Simulation summary

According to GGA-PBEsol, ZnCdMg2O4 (I-42m, No. 121) has an energy of formation of -1.93 eV/atom.
According to r2SCAN meta-GGA, Cu4NiPd (110) (P4/mmm, No. 123) (9.4-Å-thick slab) has a work function of 4.79 eV.
At the r2SCAN meta-GGA level, a neutral carbon interstitial defect (C_i) in Mn2CuGe2 (Pmma, No. 51) (periodic cell with 30 atoms) shows a largest shift of a host atom of 0.452 Å.
At the DFT-LDA level, vanadium on the molybdenum site (site 2 of 2) in Mo2TiS6 (Cm, No. 8) (sublattice concentration 1/6) shows a density of states within about 0.4 eV of the Fermi level of 0.462 states/eV per atom, a net spin moment of the cell of 0.002 μB and a largest spin moment on one atom of 0.002 μB.
According to r²SCAN+D3(BJ), cadmium on the indium site (CdIn) (next to 4 As) in In5As3S3 (Pm, No. 6) (sublattice concentration 1/15) (remark: doubtful: the moment doesn't fit the electron count, so bands are partly filled on this k-mesh) has a net spin moment of the cell of 0.505 μB and a largest spin moment on one atom of 0.068 μB.
At the GGA-PBEsol level, the (010) surface of Ca2VO4 (Pbam) (13.7 Å film) shows an ionization energy of 2.26 eV.
At the MS-PBEl level, WScO4 (Cmmm, No. 65) (remark: doubtful: it includes the strain energy of another functional's geometry) shows an energy of formation of -2.51 eV/atom.
At the r2SCAN meta-GGA level, a neutral Te vacancy (site 5 of 5) in Cd4Hg3Se2Te5 (P1) (28-atom cell, from the pure elements) shows a defect formation energy of 1.46 eV.